Calculated properties

a-In-Zn-O (cation ratio In:Zn = 2:1), In atom (bonded to 5 O; 3.63 Å from the defect) at an O vacancy (charge +2; the missing O was bonded to 4 In and 1 Zn; nearest metals In at 2.3 Å, In at 2.3 Å, Zn at 2.4 Å, In at 2.4 Å and In at 2.5 Å) by HSE06 on r2SCAN geometries (remark: such values missed their lab check, which had only other elements; a learned potential made the glass) -> C_Q(¹¹⁵In) 233 MHz
amorphous In-Ga-Zn-O (In:Ga:Zn = 2:3:1), In atom (bonded to 6 O; to 5 O without the defect; 3.80 Å from the defect) at an O vacancy (charge +2; the missing O was bonded to 1 In, 1 Ga and 1 Zn; nearest metals Zn at 1.7 Å, Ga at 1.9 Å, In at 2.3 Å, Ga at 3.5 Å and Ga at 3.8 Å) by LAK on r2SCAN geometries (remark: such values missed their lab check, which had only other elements; a learned potential made the glass) -> C_Q(¹¹⁵In) -145 MHz